Computed values

| formula | space group | functional | remark | result |
|---|---|---|---|---|
| double perovskite Ca2LaRuO6 | - | r2SCAN | - | largest sphere-integrated spin magnetisation 1.62 μB; energy of the most stable non-altermagnetic spin configuration with respect to the most stable altermagnetic one -4.2 meV per magnetic atom |
| tetragonal Ba1 In2 Ir2 | I4/mmm | r2SCAN | metallic, and in good metals electrons carry most of the heat | bulk modulus divided by modulus of rigidity 3.16; longitudinal speed of sound 3.65 km/s; speed of sound (transverse waves) 1.72 km/s; average acoustic velocity 1.94 km/s; θD 201 K; κ_min 0.48 W m⁻¹ K⁻¹ |